{"compound": "Ta2V2Si4AsP3", "space_group": "#107", "method": "GAM", "D(E) averaged from about 0.4 eV below to about 0.4 eV above E_F [states/eV per atom]": 0.256, "TaVSi2As2–TaVSi2P2 mixing energy (P4mm endmembers as reference) [meV atom⁻¹]": 34.97}
{"compound": "Rh2AsSb", "space_group": "#14", "system": "bismuth replacing arsenic (Bi_As), 12.5% Bi doping", "method": "HSE12s", "D(E) averaged from about 0.4 eV below to about 0.4 eV above E_F [states/eV per atom]": 0.311}
{"compound": "VCo2Si3", "space_group": "#160", "system": "manganese replacing cobalt (Mn_Co) (next to 5 Si and 3 V), on 1 of 8 sublattice sites", "method": "HSE06 hybrid DFT", "D(E) averaged from about 0.4 eV below to about 0.4 eV above E_F [states/eV per atom]": 0.363}
{"compound": "Ta7Nb5", "space_group": "#65", "system": "chromium replacing niobium (Cr_Nb) (site 3 of 3), on 1 of 10 sublattice sites", "method": "r2SCAN meta-GGA", "D(E) averaged from about 0.4 eV below to about 0.4 eV above E_F [states/eV per atom]": 1.291}
{"compound": "Zr2Pd9Cu", "space_group": "P4/mmm", "method": "DFT (PBEsol)", "D(E) averaged from about 0.4 eV below to about 0.4 eV above E_F [states/eV per atom]": 0.641}
{"compound": "Ge3Si", "space_group": "#148", "method": "HSE12", "D(E) averaged from about 0.4 eV below to about 0.4 eV above E_F [states/eV per atom]": 0.083}
{"compound": "Sr2Ag4SnGe3", "space_group": "#21", "system": "lithium replacing silver (Li_Ag) (site 1 of 3), on 1 of 12 sublattice sites", "method": "r2SCAN meta-GGA", "D(E) averaged from about 0.4 eV below to about 0.4 eV above E_F [states/eV per atom]": 0.404}
{"compound": "NbWMoS6", "space_group": "#156", "system": "neutral sulfur interstitial (S_i), simulation box of 36 atoms", "method": "r2SCAN+SOC", "remark": "doubtful: the cell, or its vacuum, may be too small for this result", "D(E) averaged from about 0.4 eV below to about 0.4 eV above E_F [states/eV per atom]": 0.287}
{"compound": "SrPdRhGe2", "space_group": "#129", "system": "neutral interstitial nitrogen (N_i), simulation box of 30 atoms", "method": "DFT (PBEsol)", "D(E) averaged from about 0.4 eV below to about 0.4 eV above E_F [states/eV per atom]": 0.391}
{"compound": "Hf4ZrC4N", "space_group": "#160", "system": "neutral hafnium-on-zirconium antisite (Hf_Zr), simulation box of 40 atoms", "method": "HSE06 hybrid DFT", "D(E) averaged from about 0.4 eV below to about 0.4 eV above E_F [states/eV per atom]": 0.115}
{"compound": "Mg4LaZn8", "space_group": "#12", "system": "manganese replacing magnesium (Mn_Mg), on 1 of 8 sublattice sites", "method": "vdW-DF", "D(E) averaged from about 0.4 eV below to about 0.4 eV above E_F [states/eV per atom]": 0.368, "spin polarisation of the electronic states near the Fermi level [%]": -16.39, "total spin magnetic moment of the cell [μB]": 3.625, "largest atomic spin magnetic moment [μB]": 3.631}
{"compound": "Ca3Pd4Bi2", "space_group": "C2/m", "method": "HISS", "D(E) averaged from about 0.4 eV below to about 0.4 eV above E_F [states/eV per atom]": 0.219}
{"compound": "Mo4Rh8Co3Ni", "space_group": "#8", "method": "DFT (PBEsol)", "D(E) averaged from about 0.4 eV below to about 0.4 eV above E_F [states/eV per atom]": 0.839, "spin polarisation of the electronic states near the Fermi level [%]": -2.66, "largest atomic spin magnetic moment [μB]": 0.741, "MoRh2Co–MoRh2Ni mixing energy (Amm2 endmembers as reference) [meV atom⁻¹]": 1.211}
{"compound": "Fe3Si", "space_group": "#225", "system": "bismuth replacing iron (Bi_Fe) (next to 8 Fe), on 1 of 24 sublattice sites", "method": "AM05", "D(E) averaged from about 0.4 eV below to about 0.4 eV above E_F [states/eV per atom]": 0.943, "spin polarisation of the electronic states near the Fermi level [%]": 0.27, "total spin magnetic moment of the cell [μB]": 35.72, "largest atomic spin magnetic moment [μB]": 2.621}
{"compound": "ZrPd2Si2", "space_group": "Cmc21", "system": "neutral Pd-on-Si antisite (5-fold site), 30-atom cell", "method": "r2SCAN meta-GGA", "D(E) averaged from about 0.4 eV below to about 0.4 eV above E_F [states/eV per atom]": 0.448}
{"compound": "ZrNiGe2", "space_group": "#129", "method": "r2SCAN+SOC", "D(E) averaged from about 0.4 eV below to about 0.4 eV above E_F [states/eV per atom]": 0.622}